{"compound": "MgZn4Te5", "space_group": "I-4m2", "method": "PBEsol", "elastic tensor component C13 [GPa]": 37.83, "elastic tensor component C33 [GPa]": 65.81, "elastic tensor component C44 [GPa]": 25.40, "νH": 0.311, "aggregate compressional wave velocity VP [km s⁻¹]": 3.737, "transverse sound velocity vt of the polycrystalline aggregate [km s⁻¹]": 1.956}
{"compound": "NaAlAsH", "space_group": "#186", "system": "under an applied pressure of 9 GPa", "method": "PBE0", "remark": "without LO-TO splitting", "highest phonon wavenumber at q = 0 (without LO–TO splitting) [cm⁻¹]": 1807}
{"compound": "Sr4PtAu", "space_group": "P4/mmm", "method": "PBEsol", "electron-phonon resistivity at 300 K [μΩ-cm]": 33.4}
{"compound": "Ti2V2Au", "space_group": "#139", "method": "r²SCAN", "crystal density [g cm⁻³]": 8.568, "average nearest-neighbor distance [Å]": 2.668, "length of lattice vector a [Å]": 3.118, "c-axis lattice parameter [Å]": 15.73, "mean Au-site bond distance (CN = 8) [Å]": 2.804}
{"compound": "Ti4RhCu", "space_group": "#65", "method": "HSE06", "remark": "without LO-TO splitting", "highest phonon wavenumber at q = 0 (without LO–TO splitting) [cm⁻¹]": 337}
{"compound": "GeO2", "space_group": "#14", "method": "DD-r²SCANH", "calculated lowest direct bandgap [eV]": 7.842, "observed": "GeO2 (rutile, P42/mnm): band gap = 4.6 eV"}
{"compound": "CsBrF2", "space_group": "#166", "method": "HSE06", "crystal density [g cm⁻³]": 3.237, "average nearest-neighbor distance [Å]": 2.231, "length of lattice vector a [Å]": 4.912, "mean Cs-site bond distance (CN = 6) [Å]": 3.049}
{"compound": "ScPdCuZn", "space_group": "F-43m", "method": "PBEsol", "softest optical mode frequency at q = 0 (negative if unstable) [cm⁻¹]": 108.3}
{"compound": "Sn3Bi2Se6", "space_group": "P-31m", "method": "PET-OMAD-S (machine-learned potential)", "formation energy [eV per atom]": -0.36}
{"compound": "TlAsF6", "space_group": "#148", "system": "under biaxial strain of -1.5% in the (11-20) plane", "method": "BEEF-vdW", "volume per atom [Å3/atom]": 17.0}
{"compound": "Te2Se", "space_group": "#186", "method": "rVV10", "softest optical mode frequency at q = 0 (negative if unstable) [cm⁻¹]": 22.47}
{"compound": "FrRbK2OI2", "space_group": "#107", "method": "N12", "low-frequency dielectric constant": 7.5}
{"compound": "V4MoAl", "space_group": "#123", "method": "r²SCAN", "length of lattice vector a [Å]": 3.075, "c-axis lattice parameter [Å]": 8.816, "crystal density [g cm⁻³]": 6.507, "average nearest-neighbor distance [Å]": 2.587, "mean Mo–neighbor distance (14 nearest neighbors) [Å]": 2.810}
{"compound": "Ga7P5Sb2", "space_group": "#160", "method": "HISS", "volume per atom [Å3/atom]": 22.2}
{"compound": "CsCuO", "space_group": "#63", "method": "AM05", "formation energy [eV per atom]": -0.99}
{"compound": "WTa3Se4Te4", "space_group": "#156", "method": "LDA", "volume per atom [Å3/atom]": 22.4}